compound; case; theory; remark; log10 of the reactive uptake coefficient at 300 °C, excluding site blocking by the layer
conversion of adsorbed HCHO to adsorbed CH2 plus adsorbed oxygen on Ru(0001) covered beforehand by 1.3 COD per nm²; 1.59 nm² cell, cod: 1,5-cyclooctadiene; harmonic transition-state theory on RPBE//rev-vdW-DF2; any barrier to entering the layer is left out; -6.5